bare noncrystalline HfO2, bis(ethylcyclopentadienyl)ruthenium adsorbed, slab cell with a surface area of 1.19 nm² | transition-state theory on rev-vdW-DF2//r2SCAN+rVV10 (remark: this method missed its lab check on desorption; crowded by its periodic images; one patch of a glass that a learned potential made) | Arrhenius activation energy of molecular desorption (250 °C): 1.13 eV | log10 of the rate constant of molecular desorption in s⁻¹ (150 °C): 4.1 | log10 of the rate constant of molecular desorption in s⁻¹ (250 °C): 6.7 | log10 of the rate constant of molecular desorption in s⁻¹ (350 °C): 8.4 | log10 of the rate constant of molecular desorption in s⁻¹ (450 °C): 9.6
TiN (100), bare, tricarbonyl(trimethylenemethane)ruthenium adsorbed on a full inhibitor layer of phenol (bound by phenol → C6H5O* + ½ H2; 5.6 per nm²), less one molecule per cell,, slab cell with a surface area of 1.78 nm² | transition-state theory on r2SCAN+rVV10 (remark: not checked against measurements; with estimated vibrations) | Arrhenius activation energy of molecular desorption (250 °C): 0.65 eV | log10 of the prefactor of molecular desorption in s⁻¹ (250 °C): 17.6 | log10 of the rate constant of molecular desorption in s⁻¹ (150 °C): 9.8 | log10 of the rate constant of molecular desorption in s⁻¹ (250 °C): 11.3 | log10 of the rate constant of molecular desorption in s⁻¹ (350 °C): 12.3
amorphous SiO2 with 4.1 OH per nm², dicarbonyl(cyclopentadienyl)cobalt adsorbed on a full inhibitor layer of acetic acid (bound by AcOH + OH* → C2H3O2* + H2O; 3.4 per nm²), 1.45 nm² cell | transition-state theory on optB88-vdW//r2SCAN+rVV10 (remark: not checked against measurements; one patch of a glass that a learned potential made; the slab has a lower form; with estimated vibrations) | Arrhenius activation energy of molecular desorption (250 °C): 0.71 eV | log10 of the rate constant of molecular desorption in s⁻¹ (150 °C): 8.7 | log10 of the rate constant of molecular desorption in s⁻¹ (250 °C): 10.4 | log10 of the rate constant of molecular desorption in s⁻¹ (350 °C): 11.4
bare W(110), bis(acetylacetonato)dioxomolybdenum adsorbed on a full inhibitor layer of aniline (bound by aniline → C6H6N* + ½ H2; 2.7 per nm²), 1.48 nm² cell | transition-state theory on rev-vdW-DF2//r2SCAN+rVV10 (remark: not checked against measurements; with estimated vibrations) | Arrhenius activation energy of molecular desorption (250 °C): 2.43 eV | log10 of the rate constant of molecular desorption in s⁻¹ (150 °C): -6.1 | log10 of the rate constant of molecular desorption in s⁻¹ (250 °C): -0.5 | log10 of the rate constant of molecular desorption in s⁻¹ (350 °C): 3.2